First-principles data

At the PBE+D3(BJ) level, an isolated sheet of zirconium tin sulfide ZrSnS4 in No. 10 (layer count 3) shows an electron affinity (EA) of 6.4 eV.
At the LDA level, a (100) film of WNb (about 10 Å thick, with Ni for the outermost Nb) shows a density of electronic states g(E) within roughly 0.2 eV on either side of the Fermi level of 1.049 states/eV per atom.
According to PET-OMat-S+D3(BJ) (machine-learned potential), Zn substituting for Y in YAlN2 in R-3m (1 in 7) has a ΔE_sub of 3.8 eV.
At the GGA-PBEsol level, the intermetallic NaPb(110) surface in No. 123 (t_film = 9.5 Å) shows a density of electronic states g(E) within roughly 0.2 eV on either side of the Fermi level of 0.614 states/eV per atom.